{"formula": "SiGe", "sg": "P-6m2", "case": "uniaxially strained by +0.8% along [11-20]", "xc": "PET-OMat-S (machine-learned potential)", "E(ε) − E(0) [meV atom⁻¹]": 0.487, "uniaxial stress σ (positive in tension) [GPa]": 0.948}
{"formula": "CdZnSi2O6", "sg": "R3", "case": "(0001)-plane biaxial strain: +1.5%", "xc": "PET-OMat-S (machine-learned potential)", "E(ε) − E(0) [meV atom⁻¹]": 6.608, "mean in-plane normal stress in the tension-positive convention [GPa]": 6.420}
{"formula": "Cs6OCl4", "sg": "R-3c", "case": "(0001)-plane biaxial strain: +2%", "xc": "GGA-PBE", "E(ε) − E(0) [meV atom⁻¹]": 1.751, "mean in-plane normal stress in the tension-positive convention [GPa]": 0.378}
{"formula": "In3V3N8", "sg": "Pm", "case": "+3.6% (001) biaxial strain, out-of-plane dimension fixed", "xc": "PET-OMAD-S (machine-learned potential)", "E(ε) − E(0) [meV atom⁻¹]": 32.12, "mean in-plane normal stress in the tension-positive convention [GPa]": 9.219}